Simulation summary

According to r²SCAN with HSE06 band edges, a Rb antisite on the Tb site in Rb2TbYO4 in P-3m1 (remark: further charges may be stable) has a zero-phonon transition energy for electron capture by the q = -1 defect of 3.38 eV, a reorganisation energy λ for electron capture by a centre of charge -1 of 0.91 eV, an average phonon energy for electron capture in charge state -1 of 36 meV, a lower bound on the HR factor for electron capture at charge -1 of 24.9, a classical electron capture barrier for charge state -1 of 1.69 eV and a peak photon energy emitted if electron capture by the -1 charge state is radiative of 2.47 eV.